Calculated properties

GGA-PBEsol gives rubidium aluminum sulfide (RbAlS2) (C2/c) an ε_∞ (isotropic average) of 3.559 and a long-wavelength refractive index n_∞ averaged over polarisation directions of 1.887.

BEEF-vdW predicts that calcium tin selenide (CaSnSe2) (R-3m) has a Debye characteristic temperature from elastic data of 262.2 K.

rVV10 predicts that Re1 S1 Se1 (C2/m) has a K_0 of 49 GPa.

r²SCAN gives Al1 Cd1 P1 Se1 (R3m) (using the ZnAlPSe cell parameters) a ⟨d_NN⟩ of 2.351 Å and an average nearest-neighbor distance at the 4-coordinate Cd site of 2.507 Å.